{"compound": "niobium silicide (NbSi2)", "space_group": "P6222, No. 180", "system": "aluminum-for-silicon substitution", "method": "r²SCAN", "remark": "not checked against measurements", "defect formation energy of dissolved Al, chemical potentials fixed by bulk Al and bulk Si [eV]": 0.16}
{"compound": "polar orthorhombic HfO2", "space_group": "Pca21, No. 29", "system": "oxygen self-interstitial adjacent to an oxygen self-interstitial, charge -1, spin 1/2, about C1 symmetry, nucleus: O with 1 O at 2.01 Å and 3 Hf at 2.05 to 2.47 Å, part of the defect and with the most spin", "method": "PBEsol on HSE06 geometries", "remark": "this charge is never the stable one; the electron may be partly the host's own", "a_iso(¹⁷O) [MHz]": -39.9, "axial component of the ¹⁷O hyperfine tensor, (A∥ − A_iso)/2 [MHz]": -75.0, "¹⁷O quadrupole coupling constant [MHz]": -6.48, "N↑ − N↓ in the atom's Voronoi cell [electrons]": 0.468}
{"compound": "amorphous InGaZnO_x (In/Ga/Zn molar ratio 2/1/1)", "system": "Zn atom (bonded to 4 O; 3.98 Å from the defect) at an O vacancy with one H 2.9 Å away (charge -1; as H on metal; the missing O was bonded to 2 In, 1 Ga and 1 Zn; the metals nearest to the vacant site are Ga at 1.6 Å, In at 1.9 Å, Zn at 2.3 Å, In at 2.3 Å and Zn at 3.0 Å)", "method": "r²SCAN", "remark": "such values missed their lab check; a learned potential made the glass; it may ionize in a larger cell; metals trap two of the electrons, and in HSE06 such forms are almost never as stable as charge +1; the sign means little, as η is near 1", "C_Q(⁶⁷Zn) [MHz]": -12.5, "EFG asymmetry parameter η": 0.95}
{"compound": "magnesium oxide (MgO)", "system": "scandium-for-magnesium substitution adjacent to a gallium-for-magnesium substitution, charge 0, atom: Ga with 6 O at 2.13 to 2.47 Å, part of the defect", "method": "r2SCAN ΔSCF", "remark": "such values missed their lab check, which had only other elements", "Ga 2p XPS chemical shift vs. Ga on the Mg site (q = +1) [eV]": -2.13, "initial-state component of the Ga 2p XPS chemical shift, referenced to gallium substituting for magnesium in the +1 charge state [eV]": -1.52, "final-state contribution to the Ga 2p core-level shift relative to Ga on the Mg site in charge state +1 [eV]": -0.61}